Computed values

Bi4Al2Sr3 (#15), (100) surface, outermost layer a half-occupied layer of Sr, subsurface Bi by r²SCAN+rVV10 → scalar surface stress ½ Tr f (positive if tensile) 0.4 N/m
Ti2OF5 (#139), (110) surface, outermost layer a half-occupied layer of F, subsurface Ti2OF3 by r²SCAN → scalar surface stress ½ Tr f (positive if tensile) 1.2 N/m
Cr2GaC (P63/mmc), (10-10) surface, ending in Ga (out of Cr2Ga) over 2 Cr (out of Cr2Ga) and 2 C by r²SCAN → scalar surface stress ½ Tr f (positive if tensile) 1.7 N/m
In4PdCe (#63), (001) surface, outermost layer a half-occupied layer of In, subsurface In and CePdIn by r²SCAN → scalar surface stress ½ Tr f (positive if tensile) 0.9 N/m
AlTi3C4 (#221), (110) surface, outermost layer a half-occupied layer of Ti2C2, subsurface TiAlC2 by r²SCAN → scalar surface stress ½ Tr f (positive if tensile) 1.3 N/m
Fe2La2Si2C (#12), (20-1) surface, outermost layer Si, subsurface Fe by r²SCAN → scalar surface stress ½ Tr f (positive if tensile) 0.1 N/m
V8O15 (P-1), (1-10) surface, ending in half a plane of O over half a plane of V, 2 O, V, half a plane of O and O by r²SCAN → scalar surface stress ½ Tr f (positive if tensile) -1.1 N/m
Al6Mn (#63), (001) surface, outermost layer a half-occupied layer of Al, subsurface Al by r²SCAN → scalar surface stress ½ Tr f (positive if tensile) 0.8 N/m